Simulation summary

Within r²SCAN+rVV10, the reaction In* + BBr3(g) → [1 B in In's place]* + InBr3(g) at a top In atom (originally bonded to 5 O) on pristine bixbyite In2O3(111) surface (1.78 nm^2 surface supercell) (remark: not checked against measurements) is found to have a reaction energy of the conversion of -0.88 eV.

The reaction Y* + WF6(g) → [1 W in Y's place, with 3 F adsorbed]* + YF3(g) at a top Y atom (originally bonded to 5 O) on pristine bixbyite Y2O3(111) surface (1.94 nm^2 surface supercell) was studied in rev-vdW-DF2//r²SCAN+rVV10 (remark: not checked against measurements), where its reaction energy of the conversion equals -4.69 eV.

Within ωB97M-V//r²SCAN+rVV10, the reaction Al* + WF6(g) → [1 W in Al's place, with 3 F adsorbed]* + AlF3(g) at a top Al atom (originally bonded to 3 O) on adsorbate-free α-Al2O3(0001) (1.37 nm^2 surface supercell) (remark: not checked against measurements; the new atom lies far from the old one's site) is found to have a reaction energy of the conversion of -3.88 eV.

Within rev-vdW-DF2//r²SCAN+rVV10, the reaction Hf* + TiCl4(g) → [1 Ti in Hf's place]* + HfCl4(g) at a top Hf atom (originally bonded to 6 O) on bare monoclinic HfO2(-111) (1.31 nm² cell) (remark: not checked against measurements) is found to have a reaction energy of the conversion of 0.67 eV.

The reaction Ga* + Al(CH3)3(g) → [1 Al in Ga's place]* + Ga(CH3)3(g) at a top Ga atom (originally bonded to 3 O) on bare β-Ga2O3(010) (1.37 nm² cell) was studied in r²SCAN+rVV10 (remark: not checked against measurements; the surface is metastable, as it has a lower form), where its reaction energy of the conversion equals -2.27 eV.

The reaction Zn* + SiF4(g) → [1 Si in Zn's place, with 2 F adsorbed]* + ZnF2(g) at a top Zn atom (originally bonded to 3 O) on bare wz-ZnO(10-10) (1.34 nm^2 surface supercell) was studied in r²SCAN+rVV10 (remark: not checked against measurements), where its reaction energy of the conversion equals 0.75 eV.

The reaction Zr* + SiCl4(g) → [1 Si in Zr's place]* + ZrCl4(g) at a top Zr atom (originally bonded to 6 O) on clean (-111) facet of m-ZrO2 (1.33 nm^2 surface supercell) was studied in HSE06-D3(BJ)//r²SCAN+rVV10 (remark: not checked against measurements), where its reaction energy of the conversion equals 1.12 eV.

The reaction Ni* + TiCl4(g) → [1 Ti in Ni's place, with 2 Cl adsorbed]* + NiCl2(g) at a top Ni atom (originally bonded to 5 O) on adsorbate-free NiO(100) (1.38 nm^2 surface supercell) was studied in r²SCAN+rVV10 (remark: not checked against measurements), where its reaction energy of the conversion equals -0.79 eV.

The reaction Mg* + GeCl4(g) → [1 Ge in Mg's place, with 2 Cl adsorbed]* + MgCl2(g) at a top Mg atom (originally bonded to 5 O) on adsorbate-free MgO(100) (1.41 nm^2 surface supercell) was studied in r²SCAN+rVV10 (remark: not checked against measurements), where its reaction energy of the conversion equals 0.49 eV.

Within HSE06-D3(BJ)//r²SCAN+rVV10, the reaction Ti* + MoF6(g) → [1 Mo in Ti's place, with 2 F adsorbed]* + TiF4(g) at a top Ti atom (originally bonded to 5 O) on bare anatase TiO2(101) (1.55 nm² cell) (remark: not checked against measurements) is found to have a reaction energy of the conversion of -2.13 eV.

The reaction Cu* + BCl3(g) → [1 B in Cu's place, with 2 Cl adsorbed]* + CuCl(g) at a top Cu atom (originally bonded to 1 O) on bare Cu2O(111) (1.24 nm² cell) was studied in HSE06-D3(BJ)//r²SCAN+rVV10 (remark: not checked against measurements; a state may be metastable; its electronic state is in doubt), where its reaction energy of the conversion equals -1.61 eV.